Calculated properties

r2SCAN run on PrRh3B (space group Pm-3m), (110) surface finished: E_vac − E_F = 3.73 eV
Boltzmann equation in the hybrid HSE06 run on rhombohedral FeAlO3 (space group R-3), temperature: 300 finished: phonon ⟨Γ/ω⟩ at 300 K (HSE06, BTE) = 1.33 %, κ_C/(κ_P + κ_C) at 300 K (phonon BTE, HSE06) = 3.11 %
r2SCAN, of the electrons alone, at long wavelengths run on Mg2Zn3SeS4 (space group Cmc21) finished: birefringence magnitude = 0.050, refractive index n = 2.195
r2SCAN run on BaNb8O14 (space group Pbam), (100) surface finished: E_vac − E_F = 5.08 eV
r2SCAN run on monazite-type NdAsO4 finished: ΔE_f = -2.56 eV/atom
anisotropic Eliashberg theory in PBEsol run on orthorhombic MgTi4N5 (space group Immm) finished: anisotropic Eliashberg T_c = 6.2 K
r2SCAN run on orthorhombic TaFeSi (space group Pnma) finished: ΔE_f = -0.53 eV/atom
r2SCAN run on cubic Ru3Ge7 (space group Im-3m) finished: average volume per atom = 16.3 Å³ per atom